Crystal, Space group, Theory, Electron effective mass [m_e]
K2HgTe2, C2/m, SG4, 0.32
Al2Ga2NP3, "R3m, no. 160", r²SCAN, 0.15